Calculated properties

SnTiF8 [Cmmm, No. 65], 2D sheet, 2-layer slab by LDA → ionisation energy 10.8 eV
tetragonal HfO2(100) surface, 5.4 Å thick layer by r²SCAN → ionisation energy 4.9 eV
CdMgS2(11-20) surface [R-3m, No. 166], 3.8 Å thick layer by r²SCAN → ionisation energy 5.8 eV
LiSbTe2 [P-3m1], (11-20) surface, 4.3 Å film by HSE06@PBE → ionisation energy 4.8 eV
Si5C(100) surface [Imm2, No. 44], 3.5 Å thick layer by GGA-PBEsol → ionisation energy 5.2 eV
CdMg4Se5(11-20) surface [R3m, No. 160], 4.3 Å thick layer by LAK → ionisation energy 6.6 eV
BAs [P-6m2, No. 187], 2D sheet, 4-layer slab by r²SCAN (remark: doubtful) → ionisation energy 5.2 eV
AlGaYN3(100) surface [P21, No. 4], 10.2 Å thick layer by GGA-PBE → ionisation energy 3.8 eV
BiSbI6 [R3, No. 146], 2D sheet, 2-layer slab by PBE+D3 → ionisation energy 6.1 eV
cubic GaN(110) surface, 6.4 Å thick layer by GGA-PBE → ionisation energy 5.8 eV [lab value: GaN (P63mc): ionisation energy = 7.5 eV (p-type; sum of electron affinity and band gap)]
MoWO6 [Pm, No. 6], 2D sheet, layer count 1 by r²SCAN (remark: doubtful) → ionisation energy 8.6 eV
NaK2Cl3(110) surface [I4/mmm, No. 139], 12.4 Å thick layer by GGA-PBE → ionisation energy 6.2 eV